DFT results

rev-vdW-DF2 predicts that an interstitial silicon impurity just beneath the (100) face of copper (Si coverage of 1.7 atoms/nm², most favorable site 2.15 to 4.3 Å beneath the surface) (remark: metastable, as a structure with a displaced host atom lies over 1 eV lower) has a height of Si above the clean surface's top atoms of -4.04 Å, a distance from Si to the nearest Cu of 2.11 Å and a Bader charge of Si of 0.59 e.